Simulation summary

Formula & Symmetry & Case & Functional & Remark & Formation energy per atom [eV per atom] \\
\hline
Mo₂IrPt₅ & Amm2, #38 & - & LDA & doubtful: it includes the strain energy of another functional's geometry & -0.2 \\
PdPt₂NiSi₂ & P3m1, #156 & - & BEEF-vdW & doubtful: it includes the strain energy of another functional's geometry & -0.5 \\
CoNi3Se2S2 & Cmm2 & 1 + 1 superlattice & rVV10 & - & -0.3 \\
TaIr₅ & C2/m, #12 & - & OFR2 & doubtful: it includes the strain energy of another functional's geometry & -0.4 \\
Ti₃S & Cmcm, #63 & - & LDA & doubtful: it includes the strain energy of another functional's geometry & -1.0 \\
CaCe₃S₄ & Cmmm, #65 & - & PET-OMat-S (machine-learned potential) & - & -2.0 \\
CoNiSi₂ & P2₁, #4 & - & PBEsol & - & -0.6 \\
Mg₂Zn₄S₄TeSe & Cm, #8 & - & r2SCAN & - & -1.1 \\